Simulation summary

We ran DFT-r2SCAN on RbBeNbO4 (P31c) and found that its volume is 16.3 Å³/atom.
We ran HSE06 + spin-orbit coupling on the junction between AlP and InGaAs (In content 43.75%) (substrate: GaAs(001)) and found that its electron barrier from the first layer into the second is -0.0353 eV, its hole barrier from the first layer into the second is -1.07 eV, its theoretical first layer's gap is 1.89 eV and its theoretical second layer's gap is 0.784 eV.
We ran r²SCAN+rVV10 on HfSe2 on WTe2 (remark: unreliable, as it has next to no gap) and found that its binding energy is 15.8 meV/Å², its spacing is 3.66 Å and its interface dipole is 0.145 eV.
When Nb3N2 (Immm) is calculated with r²SCAN+rVV10, the density is 8.29 g/cm³, the energy above competing phases is 93 meV/atom, the cohesive energy is 7.12 eV/atom and the states at Fermi level is 0.55 per eV per atom.
When Pm-3m BaMoO3(100) on Pnma IrSi(011), fit 2 is calculated with r²SCAN+rVV10, the work of separation is 2.32 J/m², the shortest distance across is 1.68 Å and the contact potential is -1.56 eV.
When Ru(0001) on In2O3(110) (bixbyite structure) is calculated with r²SCAN+rVV10, the spacing is 1.53 Å.
We ran r²SCAN+rVV10 with HSE06 band edges on tetragonal SnO2(101)/orthorhombic MgTi2O5(001) and found that its valence offset (film less substrate) is 0.154 eV and its conduction offset (film less substrate) is -1.44 eV.
When cubic LiF(100)/cubic SrF2(110) is calculated with r²SCAN+rVV10 with HSE06 band edges, the valence offset (film less substrate) is 0.317 eV and the conduction offset (film less substrate) is 3.10 eV.
We ran r²SCAN+rVV10 with HSE06 band edges on monolayer MoTe2 on Td-WTe2 (remark: this method failed a lab check: a barrier's change between two contacts, against spectra) and found that its electron barrier is 1.01 eV and its hole barrier is 0.367 eV.
When C2/m CuAl(001) on Fm-3m RbBr(110) is calculated with r²SCAN+rVV10 with HSE06 band edges (remark: this method failed a lab check: a barrier's change between two metals on one substrate), the electron barrier is 1.82 eV and the hole barrier is 3.54 eV.
We ran r²SCAN+rVV10 with HSE06 band edges on hexagonal GaN(11-20)/trigonal SrSb2O6(10-12) and found that its valence offset (film less substrate) is 2.80 eV and its conduction offset (film less substrate) is 1.14 eV.
We ran r²SCAN+rVV10 with HSE06 band edges on P63/mmc Zr3Al3C5(0001) on P63mc ZnO(11-20), fit 3 (remark: this method failed a lab check: a barrier's change between two metals on one substrate) and found that its electron barrier is -0.0442 eV and its hole barrier is 2.57 eV.
When the orthorhombic MoO3(100)/tetragonal AlInP2(100) [zincblende (110)] interface is calculated with r²SCAN+rVV10, the work of separation is 0.840 J/m², the shortest distance across is 1.67 Å and the interface dipole is 0.969 eV.
When the 1L-MoTe2/RhTe2 interface is calculated with r²SCAN+rVV10 with HSE06 band edges (remark: this method failed a lab check: a barrier's change between two contacts, against spectra), the electron barrier is 0.832 eV and the hole barrier is 0.544 eV.
We ran DFT-r2SCAN on the (001) surface of TiRu6Si5 (Cmmm) and found that its work function is 4.82 eV.
When TiO2(112) (I41/amd)/cubic AlP(100) is calculated with r²SCAN+rVV10 with HSE06 band edges, the valence offset (film less substrate) is -2.45 eV and the conduction offset (film less substrate) is -1.12 eV.
When I41/amd YVO4(100) on R-3m KHoS2(0001) is calculated with r²SCAN+rVV10, the work of separation is 0.317 J/m², the shortest distance across is 2.73 Å and the interface dipole is 2.68 eV.
When DyNi2Si (R-3m) is calculated with DFT-r2SCAN, the mass that the first step takes up as Al is 4.9 %.
We ran r²SCAN+rVV10 with HSE06 band edges on a W(110) (Im-3m)/cubic AlSb(110) stack (remark: this method failed a lab check: a barrier's change between two metals on one substrate) and found that its electron barrier is 0.596 eV and its hole barrier is 0.959 eV.
When Mg2Pd8P (P4/mmm) is calculated with DFT-r2SCAN, the work of adhesion to Cu(001) by r2SCAN is 3.10 J/m² and the wetting ratio with Cu(001) by r2SCAN is 0.89.
We ran r²SCAN+rVV10 with HSE06 band edges on a monoclinic Ni3Sn4(001)/cubic CaS(100) stack (remark: this method failed a lab check: a barrier's change between two metals on one substrate) and found that its electron barrier is 1.03 eV and its hole barrier is 2.36 eV.
We ran r²SCAN+rVV10 on the rhombohedral Y2C(0001)/hexagonal Tm(0001) interface and found that its work of separation is 2.26 J/m², its shortest distance across is 3.79 Å and its contact potential is 0.671 eV.
We ran r²SCAN+rVV10 on Fm-3m Ir(111) on P3221 SiO2(01-11), fit 2 (remark: this method failed a lab check: work of separation) and found that its work of separation is 1.31 J/m².
We ran r²SCAN with HSE06 band edges on Pd2Si deposited on CdS(000-1) (remark: this method failed a lab check: a barrier's change between two contacts on one III–V crystal; this method failed a lab check: a barrier's change between two nitrides or other such compounds on Si or Ge) and found that its electron barrier is 0.888 eV and its hole barrier is 1.28 eV.